| Crystal | Space group | Functional | Result |
|---|---|---|---|
| Ni3Sc2Sr | No. 123 | r2SCAN | Sr 4d contribution to N(EF) in states per eV per Sr atom 0.64; Sc 3d contribution to N(EF) in states per eV per Sc atom 0.61; Ni 3d contribution to N(EF) in states per eV per Ni atom 0.39 |
| AlNiZnZr | No. 216 | r2SCAN | Zr 4d contribution to N(EF) in states per eV per Zr atom 0.55; Ni 3d contribution to N(EF) in states per eV per Ni atom 0.45; Zn 3d contribution to N(EF) in states per eV per Zn atom 0.008; Al 3p contribution to N(EF) in states per eV per Al atom 0.21 |